DFT results

the aqueous oxidation of the Si-H bond of SiF3-H by H2O2 with NH3, 3 further explicit waters, etchant at 1 mol/L, its parts already together, multistep oxidation
functional: LC-ωPBE-D3(BJ)/SMD//B3LYP-D4
remark: this method missed its lab check; no saddle was found, so a constrained structure stands in for it
G(TS1) − G(separated reactants) for Si–O bond formation with H transfer at 25 °C: 34.9 kJ/mol

an O vacancy near the interface of orthorhombic HfO2(100) on amorphous Al2O3, 0.1 Å into the orthorhombic HfO2 from interface 2, at a site bonded to 1 Al + 2 Hf
functional: DFT (r2SCAN)
remark: one site in one model; a metastable level in HSE06; the same calculation in HSE06 missed its lab check
thermodynamic transition level (+2/+1) with respect to the valence band maximum of orthorhombic HfO2: 3.78 eV
thermodynamic transition level (+1/0) with respect to the valence band maximum of orthorhombic HfO2: 3.15 eV
thermodynamic transition level (0/-1) with respect to the valence band maximum of orthorhombic HfO2: 4.68 eV

a-GaZnO (Ga:Zn = 1:5), Zn atom (bonded to 4 O; 3.44 Å from the defect) at an O vacancy holding two H (charge +2; as one H on metal and a hydroxyl; the missing O was bonded to 1 Ga and 3 Zn; nearest metals Ga at 1.7 Å, Zn at 2.1 Å, Zn at 2.1 Å, Zn at 2.3 Å and Zn at 3.4 Å)
functional: HSE06 on r2SCAN geometries
remark: such values missed their lab check; a learned potential made the glass; the sign means little, as η is near 1
QCC C_Q for Zn-67: -14.9 MHz

Ru [P63/mmc], Si_Ru + N_i defect complex, 96 atoms in the defect-free supercell
functional: DFT (r2SCAN)
remark: not checked against measurements; the interaction reaches far, so further shells and periodic images may matter; only an order of magnitude, with no vibrational entropy
log10 of the equilibrium association constant K = [XY]/([X][Y]) in dilute solution at 100 °C (pair and free-solute concentrations per host atom): 7.5
log10 of the equilibrium association constant K = [XY]/([X][Y]) in dilute solution at 400 °C (pair and free-solute concentrations per host atom): 4.6